At the HSE level, an interstitial Cl atom in clausthalite (lead selenide) (remark: a lower state may be missing; this method missed its lab check) shows a lowest stable charge state of -1 e.